DFT results

formula & space group & system & theory & result \\
\hline
Eu$_{6}$UO$_{12}$ & R$\bar{3}$ & - & r2SCAN & volume 14.9 Å³/atom \\
Lu3TaO7 & P-1 & - & HSE06 & computed least direct gap 5.11 eV; computed band gap with spin-orbit coupling 5.02 eV; computed least direct gap with spin-orbit coupling 5.02 eV \\
LaAuSi$_{2}$ & Cmcm & - & r2SCAN & colour CIELAB (L*) 78; colour CIELAB (a*) -1; colour CIELAB (b*) -1; colour CIELAB (C*) 2 \\
Mn$_{3}$Co & P4/mmm & - & r2SCAN & states at the Fermi level 0.38 per eV per atom \\
La$_{6}$Ir$_{3}$Ga & P2$_{1}$/m & 193Ir Mössbauer parameters & r2SCAN & mean isomer shift against Ir metal 3.50 mm/s \\
Ba$_{2}$NiTe$_{3}$O$_{12}$ & R$\bar{3}$m & - & r2SCAN+U shifted to the HSE06 gap & onset of direct absorption at 1 per μm 3.61 eV; computed onset above band gap 0.76 eV; onset of direct absorption at 10 per μm 4.45 eV; direct absorption at 589 nm 0.00 per μm; efficiency of an ideal solar cell 0.5 μm thick by direct absorption 1.5 % \\
VCoRhZn & F$\bar{4}$3m & - & r2SCAN & volume 12.6 Å³/atom \\
La$_{2}$PdGa$_{4}$Al$_{3}$ & P$\bar{4}$m2 & - & r2SCAN & resistivity times mean free path along worst axis 43.2 ×10⁻¹⁶ Ω m² \\
YBi$_{3}$Mo$_{2}$O$_{12}$ & C2/c & - & r2SCAN & nearest neighbours (Mo–O) 1.75 Å; nearest neighbours (Bi–O) 2.13 Å; nearest neighbours (Y–O) 2.22 Å \\
FrMnAtO$_{6}$ & P312 & - & r2SCAN+U & magnetic moment 0.00 μB/atom \\
Zr$_{2}$CoH$_{5}$ & P4/ncc & - & r2SCAN & permittivity at 633 nm (ε1) 4.5; permittivity at 633 nm (ε2) 19 \\
Rb$_{2}$ZnPu$_{3}$O$_{12}$ & R$\bar{3}$m & - & r2SCAN & electron effective mass 27.00 m_e \\